Simulation summary

Al(N(CH3)2)2(Me-amd) adsorbed on Al/Ni-terminated NiAl(110), Me-amd: N,N'-dimethylacetamidinate
functional: r2SCAN+rVV10//rev-vdW-DF2
remark: the same calculation in rev-vdW-DF2 missed its lab check on binding energies
harmonic free energy of adsorption at 10 Pa (200 °C): -0.58 eV
harmonic free energy of adsorption at 10 Pa (300 °C): -0.18 eV
harmonic free energy of adsorption at 10 Pa (400 °C): 0.21 eV

adsorbed Al(CH3)2F on Al-terminated Al3Ta(110)
functional: optB88-vdW//rev-vdW-DF2
remark: the same calculation in rev-vdW-DF2 missed its lab check on binding energies
harmonic free energy of adsorption at 10 Pa (200 °C): -0.12 eV
harmonic free energy of adsorption at 10 Pa (300 °C): 0.16 eV
harmonic free energy of adsorption at 10 Pa (400 °C): 0.45 eV